{"formula": "Zr3Ni2Cu", "sg": "No. 65", "xc": "vdW-DF3-opt2", "electronic DOS in a window of about ±0.2 eV centered on the Fermi energy [states/eV per atom]": 1.121}